First-principles data

1. TiOBrF (Cmcm): G0W0 with the Bethe-Salpeter equation (from r2SCAN) energy of the lowest direct exciton by G0W0 and the Bethe-Salpeter equation 2.69 eV, binding energy of the lowest singlet exciton on G0W0's levels 0.61 eV
2. trigonal HfK2Te2Cl (P-3m1, No. 164): r2SCAN+rVV10 (remark: the magnetic order is undecided) net magnetic moment 0.03 μB/atom
3. tetragonal InSiAsO6 (P42nm, No. 102): HSE06 formation energy -1.70 eV/atom
4. orthorhombic TiGeSi (Cmcm, No. 63): r2SCAN density 5.40 g/cm³, energy above competing phases 57 meV/atom, states at Fermi level 0.23 per eV per atom